Computed values

Compound & System & Functional & Remark & Magnetic moment per dopant [μB] & Magnetic moment on Re [μB] & Magnetic moment on Re's neighbors [μB] \\
\hline
InGaZnO4 (R3m) with Re on 11.1% of the Ga sites (1.4×10²¹ cm⁻³) & crystal with Ga and Zn in separate layers, periodic array of neutral dopants, at the undoped r2SCAN lattice, site symmetry m, no spin-orbit coupling & LAK on r2SCAN geometries & not checked against measurements; another form is close in energy, and other methods may prefer it & 4 & 2.98 & 0.39 \\